{"formula": "SrRu4As12", "sg": "Im-3", "xc": "r²SCAN", "plasma frequency [eV]": 1.55, "rms Fermi velocity [×10⁵ m/s]": 2.87, "resistivity times mean free path [×10⁻¹⁶ Ω m²]": 65.8}
{"formula": "Rh2ZrGa", "sg": "Fm-3m", "xc": "r²SCAN", "plasma frequency [eV]": 4.21, "rms Fermi velocity [×10⁵ m/s]": 3.59, "resistivity times mean free path [×10⁻¹⁶ Ω m²]": 11.3, "spin polarisation of current [%]": 14}